Computed values

At the r2SCAN+SOC level, the AlSnS$_{2}$(100) surface (space group I4/mcm) (15.6 Å slab) (remark: doubtful) shows a work function of 4.46 eV.
At the MS-PBEl level, the VMo$_{4}$(100) surface (space group C2/m) (18.9 Å slab) shows a work function of 3.98 eV.
At the r2SCAN+rVV10 level, a sheet of TaMo$_{2}$Se$_{6}$ (space group Cm) (2 monolayers) shows a work function of 5.57 eV.
At the r2SCAN+SOC level, the Sn$_{4}$BiTe$_{5}$(110) surface (space group I4/m) (7.0 Å slab) (remark: doubtful) shows a work function of 4.00 eV.